We ran r2SCAN on Y3Pt2Ag (Cmmm) and found that its formation energy is -0.97 eV/atom. We ran r2SCAN on CuRh3O6 (R3) and found that its formation energy is -0.85 eV/atom. When Y4Pd12Ga (Im-3m) is calculated with r2SCAN, the formation energy is -0.91 eV/atom. When C10H8IN3NiO (C2/m) is calculated with r²SCAN+rVV10, the formation energy is -0.04 eV/atom. When TiAuAl (P63/mmc) is calculated with r2SCAN, the formation energy is -0.56 eV/atom. We ran r²SCAN+rVV10 on Ga2SnTe (I-42d) and found that its formation energy is -0.17 eV/atom. When SiO2 (C2/m) is calculated with r2SCAN, the formation energy is -3.00 eV/atom. Experimentally, SiO2 (α-quartz) has a formation enthalpy of -910.7 kJ/mol (298 K, assessed for consistency with phase equilibria). When Tl3LaY2S6 (C2/m) is calculated with r²SCAN+rVV10, the formation energy is -1.73 eV/atom. When CH2ClF (P21) is calculated with r²SCAN+rVV10, the formation energy is -0.70 eV/atom. When BaLa2Cu6 (P6/mmm) is calculated with r2SCAN, the formation energy is -0.09 eV/atom. We ran r2SCAN on YHf4S8 (R-3m) and found that its formation energy is -1.91 eV/atom. When CsPb2MnBr8 (P-1) is calculated with r²SCAN+U+rVV10, the formation energy is -1.17 eV/atom.